Simulation summary

Formula, Case, Functional, Remark, Soft-mode frequency along a [cm-1], Soft-mode frequency along b [cm-1], Soft-mode frequency along c [cm-1], Soft-mode share of the ionic permittivity along a, Soft-mode share of the ionic permittivity along b, Soft-mode share of the ionic permittivity along c
rutile-structured TiO2 with Ti-site co-substitution of 2 In and 2 Ta per 8-f.u. supercell, "lowest arrangement found, stress-free, space group Ima2, the ideal rutile cell's axes a ≤ b", DFT (LDA), the same calculation in r2SCAN+rVV10 missed its lab check; undoped rutile TiO2 comes out much too soft, 101, 101, 56, 0.44, 0.44, 0.11
rutile-structured TiO2 with O-site co-substitution of 1 N and 1 F per 8-f.u. supercell, "minimum-energy configuration among those examined, no residual stress, sp. gr. Cm, rutile parent-cell axes (a ≤ b)", DFT (LDA), the same calculation in r2SCAN+rVV10 missed its lab check; undoped rutile TiO2 comes out much too soft, 94, 94, 110, 0.12, 0.12, 0.52
La-doped anatase TiO2 with 2 La substituting for Ti and 1 oxygen vacancy per 24 formula units, "most stable arrangement identified, unstressed, Pmm2 (No. 25), ideal anatase frame with a ≤ b", DFT-PBEsol, "the same calculation in r2SCAN+rVV10 missed its lab check; the anatase cell is partly reconstructed; the cell is polar, so this may be a frozen ferroelectric's response", 163, 39, 269, 0.12, 0.10, 0.17
rutile-type TiO2–HfO2 superlattice with (100) interfaces, "alternating 2 and 2 cation planes, zero stress, space group Pc, ideal rutile axes", r2SCAN+rVV10, "this method missed its lab check; the cell is polar, so this may be a frozen ferroelectric's response; undoped rutile TiO2 comes out much too soft", 192, 189, 166, 0.44, 0.27, 0.11
TiO2 anatase, "I41/amd, stress-free, parent anatase axes with a ≤ b", r2SCAN+rVV10, this method missed its lab check, 239, 239, 340, 0.82, 0.82, 1
Sr-site-substituted SrTiO3 in the perovskite structure (4 Ca per 8 f.u.), "one quasi-random cell, (001) film clamped to the lattice of SrRuO3, space group Pm, pseudocubic axes a ≤ b", DFT (LDA), "the same calculation in r2SCAN+rVV10 missed its lab check; the perovskite cell's tilts and polarity may come from its cation order; for one orientation of the dopants; the cell is polar, so this may be a frozen ferroelectric's response; r2SCAN+rVV10 missed a lab check of how strain shifts anatase's soft mode; omits the quantum motion that keeps real SrTiO3 non-polar", 129, 61, 103, 0.12, 0.59, 0.23
"(001)-stacked superlattice of MgO and BeO, both in the sodium chloride structure", "4 and 2 cation planes in turn, stress-free, space group Pmn21, pseudocubic axes a ≤ b", r2SCAN+rVV10, this method missed its lab check; the rock-salt cell is probably only metastable, 380, 380, 266, 0.25, 0.25, 0.18
perovskite SrTiO3, "(110) film at -2% biaxial strain, space group Imm2, pseudocubic axes a ≤ b", r2SCAN+rVV10, "this method missed its lab check; functionals disagree on whether it's polar; the cell is polar, so this may be a frozen ferroelectric's response; r2SCAN+rVV10 missed a lab check of how strain shifts anatase's soft mode; omits the quantum motion that keeps real SrTiO3 non-polar", 48, 48, 148, 0.72, 0.71, 0.84